* free-standing (001) slab of polar orthorhombic (Pca21) ZrO2 with 3 cation layers, polarization along c, 1 F⁻ adsorbed on the positive surface and 1 O replaced by F on the negative surface per 27 Å² cell: r2SCAN+rVV10 (remark: not checked against measurements) effective coordination number in cation layer 1 (counted from the polarization's positive face) 5.5, effective coordination number in cation layer 2 (counted from the polarization's positive face) 6.7, effective coordination number in cation layer 3 (counted from the polarization's positive face) 5.7
* M-phase (P21/c) Hf0.5Zr0.5O2 (010) film with 6 layers of metal ions and vacuum on both sides, Hf/Zr alternating plane by plane, coverage of 1 added O (as peroxide) per 27 Å² on each face: r2SCAN+rVV10 (remark: not checked against measurements) effective coordination number in cation layer 1 (counted from the surface, mean of both faces) 6.55, effective coordination number in cation layer 2 (counted from the surface, mean of both faces) 6.65, effective coordination number in cation layer 3 (counted from the surface, mean of both faces) 6.6
* M-phase (P21/c) HfO2 (011) film with 8 layers of metal ions and vacuum on both sides, 37 Å² surface cell, 3 × (one O swapped for 2 F) on each of the top and bottom faces: r2SCAN+rVV10 (remark: not checked against measurements) effective coordination number in cation layer 1 (counted from the surface, mean of both faces) 6.0, effective coordination number in cation layer 2 (counted from the surface, mean of both faces) 6.9, effective coordination number in cation layer 3 (counted from the surface, mean of both faces) 6.7, effective coordination number in cation layer 4 (counted from the surface, mean of both faces) 6.8